First-principles data

the aqueous cleavage of the Si-Si bond of Si(SiH3)3-SiH3 (a cluster model of silicon) by NH2O⁻, 3 further explicit waters, etchant at 1 mol/L, associative path
functional: ωB97M-V/C-PCM//B3LYP-D4
remark: this method missed its lab check
ΔG_RC relative to isolated reactants (T = 25 °C): 29.4 kJ/mol
G(TS1) − G(separated reactants) for Si–O formation at 25 °C: 33.9 kJ/mol
Gibbs energy change from the separated reactants to the first intermediate (adduct) at 25 °C: 15.7 kJ/mol
G(TS2) − G(separated reactants) for the Si–Si bond-breaking step at 25 °C: 70.4 kJ/mol
G(INT2) − G(separated reactants) at 25 °C (bond broken, new group on the center): 52.3 kJ/mol
ΔG(TS3, H transfer) vs. separated reactants at 25 °C: 81.9 kJ/mol

cubic BN in F-43m, oxygen-for-nitrogen substitution next to a boron monovacancy (O_N–V_B), charge -1, spin 1/2, about Cs symmetry, nucleus: N with 4 B at 1.56 to 1.59 Å, 2.44 Å from the atom with the most spin
functional: HSE06
isotropic part of the nitrogen-14 hyperfine tensor: 7.23 MHz
¹⁴N anisotropic hyperfine constant b (A∥ = a + 2b): 2.36 MHz
quadrupolar coupling constant C_Q for nitrogen-14: 0.09 MHz
local spin population from Voronoi analysis: 0.037 electrons
net s-electron spin within the atom's projector augmented-wave sphere: 0.003 electrons
net p-electron spin within the atom's projector augmented-wave sphere: 0.028 electrons

hydroxylated m-ZrO2(001), OH_br density = 7.5 nm⁻² (br = bridging), reaction O-H* + Ta(NtBu)(NEt2)3 → O-Ta(NtBu)(NEt2)2* + HNEt2 (first ligand exchange), 1.07 nm² cell
functional: r2SCAN+rVV10
remark: crowded by its periodic images
Bader net atomic charge on the reacting H atom, transition state: 0.61 e
Bader net atomic charge on the reacting Ta atom, transition state: 2.54 e
Bader net atomic charge on the reacting N atom, transition state: -1.23 e

reaction HN(CH3)2* → N(CH3)2* + H* on Al-terminated γ-TiAl(110) precovered with 8.8 C per nm², 1.37 nm² cell
functional: harmonic transition-state theory on optB88-vdW//rev-vdW-DF2
remark: the same calculation in rev-vdW-DF2 missed its lab check on clean surfaces' barriers; the layer has a lower arrangement that the search missed; the surface itself rearranges; counts from the reactant's rearranged layer; may include a further rebuilding of the surface; the layer is metastable; any barrier to entering the layer is left out
log₁₀ of the reaction probability per gas-surface collision at 300 °C, without blocking by the layer: 0.0

ordered Hf0.5Zr0.5O2 in Pc, fluorine-for-oxygen substitution next to an yttrium-for-hafnium substitution (F_O–Y_Hf), polar orthorhombic phase, Hf and Zr in alternate (001) planes, charge -1, spin 1/2, on the O site with 1 Hf and 2 Zr at a mean 2.11 Å, about C1 symmetry, nucleus: Zr with 7 O at 2.07 to 2.21 Å, 3.31 Å from the atom with the most spin
functional: HSE06
remark: hardly checked against measurements for such a metal; this charge is never the stable one; much of the isotropic part may be the PAW potential's error; the isotropic part is numerically unsure by about 3 MHz; the orbital term is left out, and may be large; the isotropic part lacks core polarization
⁹¹Zr isotropic hyperfine coupling constant: 18.5 MHz

polar Pca2₁ Hf0.5Zr0.5O2 containing Y on 12.5% of cation sites together with compensating O-site vacancies on 3.12% of O sites, clamped to the polar phase's (001) plane at -2% biaxial strain, in its own lowest orientation, one quasi-random Hf14Zr14Y4O62 cell
functional: r2SCAN+rVV10
remark: not checked against measurements
smallest pseudocubic lattice constant: 4.977 Å
intermediate edge length of the pseudocubic cell: 5.150 Å
longest pseudocubic lattice constant: 5.296 Å

orthorhombic ZrSi2 in Cmcm, C bound to the Zr vacancy
functional: r2SCAN+rVV10 on rescaled r2SCAN geometries
remark: not checked against measurements
log₁₀ c_v for 50% C trapping at 100 °C (c_v in vacancies per host atom): -17.7
log₁₀ c_v for 50% C trapping at 400 °C (c_v in vacancies per host atom): -10.1
log₁₀ c_v for 50% C trapping at 800 °C (c_v in vacancies per host atom): -6.6

gas-phase oxidative addition Rh(acac)(COD) + CH3CH2I → Rh(C2H5)(acac)(COD)I, acac: acetylacetonate, cod: 1,5-cyclooctadiene
functional: transition-state theory with Eckart tunneling on r2SCAN-D4//ωB97X-D3(BJ)
remark: the same calculation in ωB97M-V missed its lab check on rates; may be far slower at low pressure; backside and radical paths weren't searched
base-10 logarithm of the limiting high-pressure rate constant k_∞ in cm³ molecule⁻¹ s⁻¹ at 100 °C: -31.1
base-10 logarithm of the limiting high-pressure rate constant k_∞ in cm³ molecule⁻¹ s⁻¹ at 200 °C: -27.8
base-10 logarithm of the limiting high-pressure rate constant k_∞ in cm³ molecule⁻¹ s⁻¹ at 300 °C: -25.7
base-10 logarithm of the limiting high-pressure rate constant k_∞ in cm³ molecule⁻¹ s⁻¹ at 400 °C: -24.1

amorphous InGaZnO_x (In/Ga/Zn molar ratio 10/1/1), In atom (bonded to 5 O; 2.88 Å from the defect) at an O vacancy (charge +2; the missing O was bonded to 2 In and 1 Zn; nearest metals Zn at 2.2 Å, In at 2.3 Å, In at 2.9 Å, Ga at 3.0 Å and In at 3.6 Å)
functional: r2SCAN
remark: such values missed their lab check, which had only other elements; a learned potential made the glass
¹¹⁵In nuclear quadrupole coupling constant (C_Q): 379 MHz
quadrupole asymmetry parameter η: 0.45

an adatom of Au on free-standing monolayer WSe2 (2H) under 2% biaxial compression
functional: HSE06
remark: a charge is only barely stable; such values missed their lab check
E(+1/0) - E_VBM: 0.10 eV
E_CBM - E(+1/0): 2.05 eV
charge-state transition energy E(+1/0) on the absolute vacuum scale: -5.30 eV

amorphous In-Zn mixed oxide with a molar In-to-Zn ratio of 2:1, In atom (bonded to 5 O; to 6 O without the defect; 2.39 Å from the defect) at an O vacancy (charge 0; the missing O was bonded to 3 In and 1 Zn; nearest metals In at 1.2 Å, In at 2.2 Å, In at 2.4 Å, Zn at 2.6 Å and In at 3.6 Å)
functional: HSE06 on r2SCAN geometries
remark: such values missed their lab check, which had only other elements; a learned potential made the glass; it may ionize in a larger cell
¹¹⁵In nuclear quadrupole coupling constant (C_Q): 271 MHz

amorphous In-Zn mixed oxide with a molar In-to-Zn ratio of 5:1, O atom (bonded to 4 In; 2.46 Å from the defect) at an O vacancy holding one H (charge +1; as H on metal; the missing O was bonded to 4 In; nearest metals In at 2.0 Å, In at 2.4 Å, In at 2.4 Å, In at 2.9 Å and In at 3.4 Å)
functional: LAK on r2SCAN geometries
remark: such values missed their lab check; a learned potential made the glass; the sign means little, as η is near 1
oxygen-17 quadrupolar coupling C_Q: 1.76 MHz

ferroelectric LiTaO3, platinum-for-lithium substitution (Pt_Li), with the pure elements as reservoirs
functional: r2SCAN with HSE06 band edges
remark: not checked against measurements
formation energy with the Fermi level at midgap: 4.75 eV
equilibrium charge state for a mid-gap Fermi level: 3 e

amorphous In-Ga-Zn oxide (In:Ga:Zn = 1:1:4), O atom (bonded to 2 In and 2 Zn; 2.69 Å from the defect) at interstitial H (charge -1; as H on metal; nearest metals Zn at 1.7 Å, In at 2.0 Å, Zn at 2.8 Å, In at 3.3 Å and Zn at 3.4 Å)
functional: HSE06 on r2SCAN geometries
remark: such values missed their lab check; a learned potential made the glass; usually not the lowest form at this charge
oxygen-17 quadrupolar coupling C_Q: 3.26 MHz

In2O3 with an amorphous structure, In atom (with a share of the trapped electrons; neighbours O at 2.06, 2.15, 2.28 and 2.52 Å; nearest metal In at 2.83 Å; 3.98 Å from the defect) at interstitial H (charge -1; as a hydroxyl; nearest metals In at 2.6 Å, In at 2.7 Å, In at 2.9 Å, In at 3.2 Å and In at 3.2 Å)
functional: r2SCAN ΔSCF
remark: not checked against measurements; a learned potential made the glass; metals trap two of the electrons, and in HSE06 such forms are almost never as stable as charge +1; includes a lasting rearrangement of the glass; without the cell's charged background, about 0.2 eV higher per unit of positive charge
In 3d core-level binding energy shift relative to the In average in the defect-free film: -0.08 eV

β-Si3N4(0001) functionalized with NH2 at 6.0/nm² and NH at 6.0/nm², band of the Si-N stretch of NH2 bonded to Ru and Si (mixed with the motion of the slab's own bonds; one mode per cell) at the reacting site after the step Ru(dmbd)(CO)3 → Ru(dmbd)(CO)2* + CO (dmbd = 2,3-dimethylbutadiene), 1.5 nm² cell
functional: rev-vdW-DF2
remark: the product may have lower forms
average bond length for the stretching mode: 1.796 Å